First-principles data

Formula	Space group	Theory	Calculated bandgap [eV]
disodium selenide (Na<sub>2</sub>Se)	#194	HSE06+D3	2.71